Simulation summary

Y6SbP2Se3 (C2/m) by r²SCAN -> Y 4d PDOS at EF (states/eV/Y atom) 0.53, Sb 5s PDOS at EF (states/eV/Sb atom) 0.005, Sb 5p PDOS at EF (states/eV/Sb atom) 0.11, P 3p PDOS at EF (states/eV/P atom) 0.046, Se 4p PDOS at EF (states/eV/Se atom) 0.067
Hf5Ru4Al (P4/mmm) by r²SCAN -> Hf 5d PDOS at EF (states/eV/Hf atom) 0.45, Ru 4d PDOS at EF (states/eV/Ru atom) 0.52, Al 3p PDOS at EF (states/eV/Al atom) 0.085
Y2TeSe (R3m) by r2SCAN+rVV10 -> Y 4d PDOS at EF (states/eV/Y atom) 0.17, Te 5s PDOS at EF (states/eV/Te atom) 0.002, Te 5p PDOS at EF (states/eV/Te atom) 0.015, Se 4p PDOS at EF (states/eV/Se atom) 0.012
LaRhGa5 (P4/mmm) by r²SCAN -> La 5d PDOS at EF (states/eV/La atom) 0.30, La 4f PDOS at EF (states/eV/La atom) 0.12, Rh 4d PDOS at EF (states/eV/Rh atom) 0.30, Ga 4s PDOS at EF (states/eV/Ga atom) 0.050, Ga 4p PDOS at EF (states/eV/Ga atom) 0.21
Zr2Co3Ga5 (Ibam) by r²SCAN -> Zr 4d PDOS at EF (states/eV/Zr atom) 0.53, Co 3d PDOS at EF (states/eV/Co atom) 0.42, Ga 4s PDOS at EF (states/eV/Ga atom) 0.011, Ga 4p PDOS at EF (states/eV/Ga atom) 0.12
Rb3Ag2F6 (I4/mmm) by r²SCAN -> Ag 4d PDOS at EF (states/eV/Ag atom) 0.50, F 2p PDOS at EF (states/eV/F atom) 0.10
CaPd2SiAs (I4mm) by r²SCAN -> Ca 3d PDOS at EF (states/eV/Ca atom) 0.29, Pd 4d PDOS at EF (states/eV/Pd atom) 0.37, Si 3p PDOS at EF (states/eV/Si atom) 0.47, As 4s PDOS at EF (states/eV/As atom) 0.046, As 4p PDOS at EF (states/eV/As atom) 0.32
YAgSn2 (P4/mmm) by r²SCAN -> Y 4d PDOS at EF (states/eV/Y atom) 0.54, Ag 4d PDOS at EF (states/eV/Ag atom) 0.056, Sn 5s PDOS at EF (states/eV/Sn atom) 0.067, Sn 5p PDOS at EF (states/eV/Sn atom) 0.38